(100)-oriented FrAuI2Cl surface (space group I4/mmm), 12.2 Å thick layer by DFT (r2SCAN) => computed smallest direct gap 1.049 eV
(110)-oriented V4Cr5 surface (space group I4/mmm), 12.2 Å thick layer by r2SCAN+rVV10 => density of electronic states g(E) within roughly 0.2 eV on either side of the Fermi level 0.868 states/eV per atom
Ba2ZnReO6 (space group Fm-3m) by DFT (r2SCAN) => max. atomic spin moment ms 0.561 μB
Pd6InBi2, (10-10) surface slab, film thickness ~13 Å, plane indexed on the ordered lattice, Ag replacing the outermost Pd atoms by DFT-PBEsol => mean nearest-neighbor separation 2.709 Å, geometric thickness (center to center of the outermost atoms) 11.23 Å, distance from a substituent to the closest unsubstituted atom of the slab 2.815 Å
(110)-oriented HfTi2AlN surface (space group Cmcm), 11.9 Å thick layer by DFT (r2SCAN) => electron work function 3.43 eV
Ba2CdS3 (space group Pnma), Sr_Ba (10-fold site), 1-in-16 replacement by DFT (LDA) (remark: doubtful: it includes the strain energy of another functional's geometry) => substitution energy E_sub 0.20 eV
Ta10Nb3 (space group P-1) by r2SCAN-L => density of electronic states g(E) within roughly 0.4 eV on either side of the Fermi level 1.352 states/eV per atom
Y3AlN (space group Pm-3m), Ge substituting for Al, 1 in 7 by r2SCAN+rVV10 => density of electronic states g(E) within roughly 0.4 eV on either side of the Fermi level 0.394 states/eV per atom